Calculated properties

| Crystal | Space group | Case | Theory | Remark | Result | measured |
|---|---|---|---|---|---|---|
| SnNiSb₂ | R3m | - | DFT (PBEsol) | - | E_form 0.1 eV per atom | - |
| AgScGe | - | slab model of the (101̄0) surface, about 8 Å thick (on the ordered crystal's own axes), with Au for the outermost Ag | DFT-LDA | - | DOS near EF (about ±0.2 eV) 0.522 states/eV per atom | - |
| ordered Ga₀.₄Al₀.₆As | Cm | - | DFT-LDA | - | CBM effective mass 0.07 mₑ | - |
| (110) NiFe₃B₂ surface | Fmm2 | 5.3 Å film | DFT (PBE) | - | DOS near EF (about ±0.2 eV) 0.746 states/eV per atom; spin polarization near the Fermi level -38.10 %; highest spin moment of any atom 2.681 μ_B | - |
| (112̄0) ordered In₀.₂₅Ga₀.₅Al₀.₂₅Sb surface | P3m1 | 8.8 Å film | DFT-LDA | - | valence band maximum below the vacuum level 5.0 eV | - |
| AlNi | - | slab model of the (110) surface, about 8 Å thick, with Si for the outermost Al | DFT (PBEsol) | - | work function φ 5.0 eV | - |
| (110) cubic BAs surface | F4̄3m | 15.2 Å film | HSE06@PBE | - | calculated energy band gap 1.1 eV | BAs (cubic, F-43m): band gap = 2.1 eV (single crystal, (110) face, approximate, interior of cleaved surface, p-type, possible tip-induced band bending, scanning tunnelling spectroscopy) |
| RuMoN₂ | P6₃/mmc | neutral Mo-site vacancy, 32-atom cell | DFT-LDA | - | DOS near EF (about ±0.4 eV) 0.697 states/eV per atom | - |
| (110) chalcopyrite SnZnSb₂ surface | - | 8.8 Å film | SCAN | - | electron affinity (EA) 4.5 eV | - |
| ordered Mg₀.₅Zn₀.₅Se | - | slab model of the (112̄0) surface, about 8 Å thick ({110} on the underlying cubic axes) | PBE+D3 | - | electron affinity (EA) 3.7 eV | - |
| Al4PAsSb2 | Cm | (010) surface, 4.1 Å film | DFT (PBEsol) | - | valence band maximum below the vacuum level 5.5 eV | - |
| β-Sn3N4 | P63/m | (0001) surface, 6.9 Å film | r2SCAN meta-GGA | doubtful: it includes the strain energy of another functional's geometry | E_surf 1.5 J m-2 | - |